Computed values

1. rhombohedral Ni2RhAl4 (R-3m): RPA@r2SCAN enthalpy of formation -0.72 eV/atom
2. trigonal CsK2F3 (P-3m1): GGA-PBEsol (remark: without LO-TO splitting) highest Γ-point phonon frequency 273 cm^-1